We ran PBEsol on layered hexagonal (held flat) ZnO with S on 4.17% of the anion sites (no external stress, supercell composition Zn48O46S2) (remark: not checked against measurements) and found that its energy relative to the wurtzite phase is 140.4 meV per formula unit.
We ran r2SCAN ΔSCF on a Zn atom (with a share of the trapped electrons; neighbours O at 2.00, 2.00 and 2.15 Å; nearest metal Zn at 2.35 Å; 3.92 Å from the defect) at interstitial H (charge -1; as a hydroxyl; nearest metals Zn at 2.2 Å, In at 2.5 Å, Zn at 2.5 Å, Zn at 2.6 Å and Zn at 2.7 Å) in amorphous InZnO_x (In/Zn = 1/2) (remark: not checked against measurements; a learned potential made the glass; it may ionize in a larger cell; metals trap two of the electrons, and in HSE06 such forms are almost never as stable as charge +1; includes a lasting rearrangement of the glass; without the cell's charged background, about 0.2 eV higher per unit of positive charge) and found that its core-level Zn 2p binding-energy shift (relative to its element's mean in the defect-free film) is 0.17 eV.
We ran r2SCAN on gallium vacancy near the heterointerface of pseudomorphic Al0.5Ga0.5N grown on GaN(0001) (6.2 Å from interface 1 on the GaN side, GaN (0001) (Ga face) meets Al0.5Ga0.5N, 4 N bonded site, EF − E_VBM(GaN) = 0, elemental reference α-Ga) (remark: one site in one model; a broken-symmetry spin state; not checked against measurements) and found that its formation energy (charge +1) is 7.40 eV.
We ran r2SCAN+rVV10//rev-vdW-DF2 on the reaction Al(hfac)Cl2* → AlCl2* + hfac* on Al/Cu-terminated θ-CuAl2(101) (hfac: hexafluoroacetylacetonate) (remark: the same calculation in rev-vdW-DF2 missed its lab check; DFT didn't follow the whole path) and found that its energy of the transition state relative to the gas-phase reactant is -0.76 eV.
We ran r2SCAN with HSE06 band edges on a sulfur dopant on an oxygen site in alpha-Al2O3 (R-3c) (remark: a further charge may be stable) and found that its highest stable charge is 5 e.
We ran ωB97M-V//ωB97X-D3(BJ) on the gas-phase dissociation La(OH)(OEt)2⁻ → La(OEt)2⁻ + OH (remark: not checked against measurements) and found that its dissociation energy at 0 K is 4.89 eV.
When the nitrogen–calcium complex (N_{O}–Ca_{Hf}) in baddeleyite-type HfO2 (charge -2, spin 1/2, on the O site with 4 Hf at a mean 2.20 Å, about C1 symmetry, nucleus: O with 2 Hf at 1.96 to 2.04 Å and 1 Ca at 2.21 Å, 2.69 Å from the atom with the most spin) is calculated with DD-PBE0 on HSE06 geometries, the isotropic ¹⁷O hyperfine coupling a is -10.2 MHz, the axial ¹⁷O hyperfine coupling b (A∥ = a + 2b) is -4.64 MHz, the quadrupole coupling eQVzz/h of ¹⁷O is -0.97 MHz and the net spin on the atom (in its Voronoi cell) is 0.026 electrons.
We ran r2SCAN on the copper–carbon complex (Cu_{i}–C_{O}) in alpha-quartz SiO2 (most stable geometry for each charge state) (remark: not checked against measurements) and found that its lowest principal value of the elastic dipole (positive if it expands the crystal) (charge -1, Fermi level at the valence band top) is 3.3 eV, its middle principal value of the elastic dipole (positive if it expands the crystal) (charge -1, Fermi level at the valence band top) is 5.4 eV and its highest principal value of the elastic dipole (positive if it expands the crystal) (charge -1, Fermi level at the valence band top) is 10.5 eV.
When the reactant complex of the gas-phase ligand exchange NbH3Cp2 + AlCl3 → NbH2Cp2Cl + AlHCl2 (spin singlet) is calculated with PBE0-D3(BJ)//ωB97X-D3(BJ) (remark: not checked against measurements), the enthalpy at 298 K relative to the separated reactants is -136.0 kJ/mol.
When F in-diffusion at Si-terminated tetragonal WSi2(112) (F overlayer of areal density 4.8 nm⁻² (4 atoms per cell), most weakly held atom penetrating from its optimal site no more than 2.15 Å beneath the surface to its optimal site 2.15 to 4.3 Å beneath it, remainder left adsorbed) is calculated with RPBE on rescaled rev-vdW-DF2 geometries (remark: not checked against measurements; a host atom moved far off its site), the overall barrier (without zero-point energy) is 2.89 eV.
When interstitial Co in Ta5N6 (P63/mcm) is calculated with r2SCAN, the Bader charge of Co is 0.89 e, the magnetic moment of Co is 1.86 μB, the relaxation volume is 4.3 Å³ and the shortest Co-N distance is 2.08 Å.
We ran r2SCAN+rVV10 on rev-vdW-DF2 geometries on an ordered monolayer of the carboxylic acid C7H6O2 (R-COOH → RCOO* + H*, R = phenyl, H* on a surface anion) on bare β-Ga2O3(010) (1.46 molecules per square nanometre, with 1 in the computational cell) (remark: not checked against measurements; the uncoated surface has a lower, rebuilt form) and found that its reaction energy per molecule (from the uncoated surface and the gas, negative if favourable) is -3.65 eV.